Pd₂W (No. 71) was studied in AM05, where its density of states within about 0.2 eV of the Fermi level equals 0.568 states/eV per atom and its mean Fermi velocity equals 4.957 10⁵ m/s.
Within HISS+SOC, SnGaMg₂ (No. 139) is found to have a density of states within about 0.2 eV of the Fermi level of 0.370 states/eV per atom and a mean Fermi velocity of 13.84 10⁵ m/s.
AgAs₃O₆ (No. 10) was studied in DFT-HSE06, where its density of states within about 0.2 eV of the Fermi level equals 0.054 states/eV per atom.
In₂TaTi₃ (No. 123) (at 2.5 GPa) was studied in DFT-r2SCAN, where its density of states within about 0.2 eV of the Fermi level equals 0.617 states/eV per atom.